DFT results

With PBEsol, we obtain for hcp Ru asymmetric 22° GB (10 -9 -1 7)/(5 -11 6 7) with interstitial O (stability rank 129 (of 136 sites, from the most stable down) by ML interatomic potential, 0.84 solute atoms per nm² of area) (remark: not checked against measurements; the solute changed the boundary's structure) a segregation energy relative to the most stable bulk Ru site (negative = bound) of -0.34 eV.